When CaAu4InGa2 intermetallic (R-3m) is calculated with r2SCAN meta-GGA, the rigidity modulus is 18.3 GPa, the modulus of elasticity is 50.6 GPa, the lateral contraction ratio ν is 0.38, the density ρ is 10.9 g/cm3, the inverse volume compressibility is 61.8 GPa and the AU is 1.9.